Simulation summary

[HISS] W on Si's site near the interface of SiO2 on Si(001) (model 3), 1.4 Å into the amorphous SiO2 from interface 2, at a site bonded to 4 O (remark: one site in one model; one charge is only metastable; not converged with the cell's size; the same calculation in HSE06 missed its lab check): E(+2/+1) − EV, with EV of Si = -0.82 eV